Simulation summary

When K3ZnMn2F9 in P-3m1, No. 164 is calculated with r²SCAN+U, the mean Bader effective charge QB of K is 0.90 e, the mean Bader effective charge QB of Zn is 1.51 e, the mean Bader effective charge QB of Mn is 1.64 e and the mean Bader effective charge QB of F is -0.83 e.

We ran DFT-r2SCAN on Sc3Ge2 in R-3, No. 148 and found that its dNN(Sc–Ge) is 2.70 Å.

When AgB2O4 in I-42d is calculated with DFT-r2SCAN, the valence-band hole effective mass within the ab plane is 7.5 m0 and the c-axis hole effective mass is 2.7 m0.

We ran DFT-r2SCAN on Nb4PtC2 in Cmcm, No. 63 and found that its density of states at the Fermi energy including spin-orbit interaction is 0.42 per eV per atom and its cohesive energy per atom with spin-orbit coupling (SOC) is 7.18 eV per atom.

We ran DFT-r2SCAN on Ca3Cu2In9 in Immm, No. 71 and found that its spectral position of the reflectivity minimum is 600 nm and its reflectivity at the bottom of the spectral dip is 62 %.

When TiSnSe4 in C2/m is calculated with r²SCAN+rVV10, the g(EF) is 0.25 per eV per atom.

We ran r²SCAN+rVV10 on Cs2AuBr7 in I4/mmm, No. 139 and found that its cesium 5p occupation number per atom is 6.0, its Cs 5p-band center vs. VBM (occupied states) is -6.98 eV, its gold 5d occupation number per atom is 9.2, its Au 5d-band center vs. VBM (occupied states) is -3.81 eV, its bromine 4p occupation number per atom is 5.3 and its Br 4p-band center vs. VBM (occupied states) is -1.67 eV.

When RbY2AgSe4 in Cmcm, No. 63 is calculated with r²SCAN + SOC, the SOC-induced valence-band spin splitting is 0.00 meV, the valence-band linear Rashba/Dresselhaus spin-splitting coefficient is 0.00 eV Å, the spin-splitting energy ΔE (CB) is 0.00 meV and the SOC-induced spin-splitting parameter α (conduction band) is 0.00 eV Å.

When MnCoRuAl in F-43m, No. 216 is calculated with DFT-r2SCAN, the g(EF) is 0.40 per eV per atom.

We ran r²SCAN+rVV10 on K6SBr2Cl2 in C2/m, No. 12 and found that its electron effective mass is 0.58 m0.

We ran r²SCAN + SOC on InAlSb2 in R3m and found that its energy separation between the VBM and the split-off band is 0.68 eV, its SOC-induced valence-band spin splitting is 0.00 meV and its spin-splitting energy ΔE (CB) is 0.00 meV.

We ran DFT-r2SCAN on Sr2IrPdN in P4/mmm, No. 123 and found that its average volume of strontium atoms by Bader partitioning is 18.4 Å³, its average volume of iridium atoms by Bader partitioning is 26.8 Å³, its average volume of palladium atoms by Bader partitioning is 32.9 Å³ and its average volume of nitrogen atoms by Bader partitioning is 12.2 Å³.

We ran DFT-r2SCAN on TiW5Cr6 in Immm (remark: metallic, and in good metals electrons carry most of the heat) and found that its B/G is 2.21, its P-wave velocity VP is 5.71 km/s, its shear-wave speed cs is 3.03 km/s, its Debye sound velocity vD is 3.39 km/s, its Debye temperature (ΘD) is 422 K and its κ_min is 1.1 W/(m K).

We ran DFT-r2SCAN on In4Sn5Bi in P4/mmm, No. 123 and found that its optical dielectric constant (real part, 633 nm) is -35 and its ε2 at 633 nm is 25.

We ran DFT-HSE06 on MoP2O7 in P2_1, No. 4 and found that its theoretical band gap is 2.01 eV.

When Sr2LaBiO6 in R-3, No. 148 is calculated with DFT-HSE06, the theoretical smallest direct gap is 4.05 eV, the theoretical band gap in the presence of spin-orbit coupling is 3.78 eV and the theoretical spin-orbit-corrected direct band-gap energy is 4.09 eV.

When Fr2YInBr6 in Fm-3m, No. 225 is calculated with r²SCAN + SOC, the r2SCAN band gap with spin-orbit coupling is 2.98 eV.

When La4MgIn3 in I4/mmm, No. 139 is calculated with DFT-r2SCAN, the lanthanum 5d occupation number per atom is 2.3, the mean energy of the filled lanthanum 5d states measured from the Fermi level is -1.49 eV, the lanthanum 4f occupation number per atom is 0.1, the mean energy of the filled lanthanum 4f states measured from the Fermi level is -0.83 eV, the indium 5s occupation number per atom is 1.2 and the mean energy of the filled indium 5s states measured from the Fermi level is -5.28 eV.

We ran DFT-r2SCAN on ScNi4P3 in P4/mmm and found that its absolute value of eQV_zz/h at the nickel nucleus is 6.83 MHz and its highest zero-field quadrupole resonance frequency of the Ni nuclei is 3.66 MHz.

We ran DFT-r2SCAN on Fr2GdF6 in P-62m, No. 189 and found that its dNN(Gd–F) is 2.28 Å and its dNN(Fr–F) is 3.03 Å.

When Zr3RuAl3Si2 in P-62m is calculated with DFT-r2SCAN, the mean Bader effective charge QB of Zr is 1.42 e, the mean Bader effective charge QB of Ru is -3.82 e, the mean Bader effective charge QB of Al is 1.49 e and the mean Bader effective charge QB of Si is -2.45 e.

When LaMn6Al6 in Imm2, No. 44 is calculated with DFT-r2SCAN, the lanthanum 5d density of states at the Fermi energy per eV per lanthanum atom is 0.55, the lanthanum 4f density of states at the Fermi energy per eV per lanthanum atom is 0.072, the manganese 3d density of states at the Fermi energy per eV per manganese atom is 0.67 and the aluminum 3p density of states at the Fermi energy per eV per aluminum atom is 0.25.

When Ca3Pd4Sn2 in C2/m, No. 12 is calculated with DFT-r2SCAN, the small-sphere absorption in water over the 400–700 nm range is 31 μm²/μm³ and the small-sphere absorption in water over the 700–1350 nm range is 5.0 μm²/μm³.

We ran DFT-r2SCAN on Ba4AuO in I4_1/a, No. 88 and found that its mean Bader effective charge QB of Ba is 0.84 e, its mean Bader effective charge QB of Au is -1.85 e and its mean Bader effective charge QB of O is -1.51 e.

When LuAlO3 in Imma is calculated with DFT-r2SCAN, the V/N is 9.9 Å^3/atom.

We ran r²SCAN+rVV10 on Cs6AuH2Br3 in C2/m, No. 12 and found that its average volume of cesium atoms by Bader partitioning is 41.8 Å³, its average volume of gold atoms by Bader partitioning is 47.5 Å³, its average volume of hydrogen atoms by Bader partitioning is 24.6 Å³ and its average volume of bromine atoms by Bader partitioning is 47.7 Å³.

When MoPt5 in Cmmm is calculated with DFT-r2SCAN, the optical dielectric constant (real part, 633 nm) is -14 and the ε2 at 633 nm is 43.

We ran DFT-r2SCAN on IrZn8Ga2 in C2/m, No. 12 and found that its mean Bader effective charge QB of Ir is -1.29 e, its mean Bader effective charge QB of Zn is 0.15 e and its mean Bader effective charge QB of Ga is 0.05 e.

We ran DFT-r2SCAN on the 119Sn Mössbauer spectrum of Hf2Ir5Sn in Pbam and found that its δIS (Sn, rel. to CaSnO3 or SnO2) is 1.17 mm/s, its Sn Mössbauer ΔEQ is 0.49 mm/s, its principal EFG component Vzz at the Sn site is 5.12 ×10²¹ V/m² and its (Vxx − Vyy)/Vzz at the Sn site is 0.98.

We ran r²SCAN shifted to the HSE06 gap on Cs2Sr(SeO3)2 in R-3m, No. 166 and found that its optical absorption edge at 1 μm⁻¹ (direct transitions only) is 5.85 eV, its theoretical blueshift of the absorption onset from the bandgap is 0.11 eV, its optical absorption edge at 10 μm⁻¹ (direct transitions only) is 5.89 eV, its linear absorption coefficient (direct transitions, 589 nm) is 0.00 per μm and its limiting efficiency of a 0.5-micrometre-thick solar cell based on the direct absorption spectrum is 0.0 %.

When CaIrGe3 in I4mm, No. 107 is calculated with DFT-r2SCAN, the g(EF) is 0.32 per eV per atom.

When TlOsHCl6 in Cm, No. 8 is calculated with r²SCAN+rVV10 shifted to the HSE06 gap, the static index of refraction (electronic only) is 2.06, the electronic contribution to the dielectric constant is 4.25, the index of refraction at 589 nm is 2.16, the Δn(λ → ∞) is 0.153, the birefringence at 589 nm is 0.326 and the optical absorption edge at 1 μm⁻¹ (direct transitions only) is 1.65 eV.